DFT results

Task: estimate the LAK on r²SCAN geometries result for an In atom (bonded to 5 O and 1 H; to 5 O without the defect; 1.84 Å from the defect) at interstitial H (charge -1; as H on metal; nearest metals Zn at 1.7 Å, In at 1.8 Å, Ga at 3.0 Å, Zn at 3.0 Å and Ga at 3.5 Å) in amorphous InGaZnO4 (cooled at 270 K/ps) (remark: such values missed their lab check, which had only other elements; a learned potential made the glass; usually not the lowest form at this charge).
Answer: QCC C_Q for In-115 -316 MHz